First-principles data

monoclinic HfO2, pair made of substitutional C on the O site and substitutional W on the Hf site, q = +1, S = 1/2, 4-fold coordinated O site with a mean Hf–O distance of 2.20 Å, approximate C1 symmetry / DD-PBE0 on HSE06 geometries (remark: this charge is never the stable one) / net spin on all the C atoms: 0.68 electrons / net spin on all the Hf atoms: 0.08 electrons / net spin on all the O atoms: 0.26 electrons / net spin on all the W atoms: -0.02 electrons